Computed values

At the DFT (r2SCAN) level, Pd3Ag2Au3 (space group Immm) shows a field gradient Vzz (Ag) of -2.43 ×10²¹ V/m² and a field gradient's asymmetry (Ag) of 0.07.